DFT results

Task: estimate the HSE06 hybrid DFT result for MgHgSe2 [P-4m2] ((001)-plane biaxial strain: +1.2%).
Answer: calculated smallest direct gap 1.492 eV, energy relative to the unstrained cell 1.438 meV/atom and mean in-plane stress, positive in tension 0.559 GPa

Task: estimate the r2SCAN+SOC result for Si2GeSn [Cm] (remark: doubtful: the gap is so narrow that the bands may be crossed or inverted).
Answer: calculated smallest direct gap 0.265 eV

Q: What does GGA-PBEsol give for CsClF6 [R-3]?
A: The calculated smallest direct gap is 3.494 eV.

Q: What does optB88-vdW give for In2SSe2 [Cc]?
A: The calculated smallest direct gap is 0.886 eV.

Q: What does CAM-B3LYP give for AgIn2PSe2 [I-4m2] ((001)-plane biaxial strain: -1%)?
A: The calculated smallest direct gap is 3.561 eV.

Q: What does SOGGA11 give for Mg3SSe2 [Immm] ((001)-plane biaxial strain: -2%)?
A: The calculated smallest direct gap is 2.089 eV.

Q: What does HSE06 hybrid DFT give for brownmillerite-type Sr2In2O5 (-1.6% strain applied along the [100] axis)?
A: The calculated smallest direct gap is 2.373 eV.

Task: estimate the DSH result for Rb3TaSeTe3 [R3m] (cell parameters taken from K3TaSeTe3).
Answer: calculated smallest direct gap 2.778 eV